Calculated properties

When Ti2RhN (R-3m) is calculated with DFT-r2SCAN, the interband ε2 (3 eV) is 16 and the interband ε2 (5 eV) is 9.6. We ran DFT-r2SCAN on Sr2AuZn (Amm2) and found that its interband ε2 (3 eV) is 3.9 and its interband ε2 (5 eV) is 3.9. When TaZrGe2Sb2 (No. 99) is calculated with DFT-r2SCAN, the interband ε2 (0.5 eV) is 26, the interband ε2 (0.75 eV) is 18, the interband ε2 (1 eV) is 16, the interband ε2 (1.25 eV) is 16, the interband ε2 (1.5 eV) is 12 and the interband ε2 (2 eV) is 20. We ran DFT-r2SCAN on Ti8N5 (No. 115) and found that its interband ε2 (0.5 eV) is 65, its interband ε2 (0.75 eV) is 51, its interband ε2 (1 eV) is 41, its interband ε2 (1.25 eV) is 33, its interband ε2 (1.5 eV) is 29 and its interband ε2 (2 eV) is 17.